DFT results

* monoclinic Br1 Cl2 I1 Mn2 (space group Cm, monoclinic), two-up, one-down spin sequence: PBEsol net magnetic moment μ 0.56 Bohr magnetons per atom
* rhombohedral Mg4 O7 Zn3 (space group R$\bar{3}$m, rhombohedral), -3% biaxial strain in (0001), no Poisson relaxation: MACE-MPA-0+D3(BJ) (machine-learned potential) energy difference ΔE with respect to the unstrained lattice 23.35 meV/atom, direction-averaged in-plane stress σ$_{ip}$ (positive for tension) -13.73 GPa
* C5N4 (space group R3c), at 2 GPa: GLLB-SC (remark: doubtful) harmonic mean of the directional hole effective masses 2.791 m0
* TaW2 (space group P63/mmc): PBEsol formation energy per atom 0.10 eV per atom
* trigonal Fe3 In4 Mn2 (space group P$\bar{3}$m1, trigonal), external pressure of 12 GPa: vdW-DF-cx net magnetic moment μ 1.38 Bohr magnetons per atom
* monoclinic Ag2 Cu1 Nb1 S3 Te1 (space group Cc, monoclinic): PET-MAD-S 1.6 (machine-learned potential) formation energy per atom -0.56 eV per atom
* tetragonal Co1 Ru1 Si1 (space group P4/nmm, tetragonal), (001)-plane biaxial strain: +3%: PBEsol+SOC net magnetic moment μ 0.32 Bohr magnetons per atom
* Pb3Mg2Se5 (space group R-3m), +2% biaxial strain in the (11-20) plane: PBEsol energy difference ΔE with respect to the unstrained lattice 5.888 meV/atom, direction-averaged in-plane stress σ$_{ip}$ (positive for tension) 1.870 GPa